GaMnVC (P-3m1), Zn dopant on a Mn site, on 1 of 8 sublattice sites
functional: GGA-PBEsol
DOS within ~0.4 eV of E<sub>F</sub>: 0.554 states/eV per atom
DOS spin polarization near E<sub>F</sub>: -5.27 %
net spin magnetisation per cell: 13.25 μ_B
largest on-site spin moment: 1.948 μ_B

Al<sub>4</sub>CuNi<sub>3</sub> (Pmmm), Ge dopant on an Al site (next to 8 Ni), on 1 of 16 sublattice sites
functional: HSE
DOS within ~0.4 eV of E<sub>F</sub>: 0.242 states/eV per atom

AlPt<sub>3</sub> (P4/mbm), In dopant on an Al site, on 1 of 8 sublattice sites
functional: r²SCAN
DOS within ~0.4 eV of E<sub>F</sub>: 0.523 states/eV per atom

Ni<sub>8</sub>Co<sub>3</sub>Fe (P-31m)
functional: PBEsol+SOC
DOS within ~0.4 eV of E<sub>F</sub>: 1.169 states/eV per atom
largest on-site spin moment: 2.719 μ_B
highest atom-resolved orbital moment m<sub>L</sub> in absolute value: 0.071 μ_B

Al<sub>4</sub>N<sub>2</sub>PAs (P3m1), C dopant on an As site, on 1 of 4 sublattice sites
functional: r²SCAN
DOS within ~0.4 eV of E<sub>F</sub>: 0.093 states/eV per atom

Co<sub>6</sub>NbTi (P-6m2), W dopant on a Nb site, on 1 of 6 sublattice sites
functional: r²SCAN
DOS within ~0.4 eV of E<sub>F</sub>: 1.017 states/eV per atom

Rh<sub>7</sub>Cr (Fm-3m)
functional: GGA-PBEsol
DOS within ~0.4 eV of E<sub>F</sub>: 1.146 states/eV per atom
DOS spin polarization near E<sub>F</sub>: 15.33 %
largest on-site spin moment: 2.172 μ_B

Ga<sub>6</sub>RuSr<sub>2</sub> (P-3)
functional: vdW-DF2
DOS within ~0.4 eV of E<sub>F</sub>: 0.471 states/eV per atom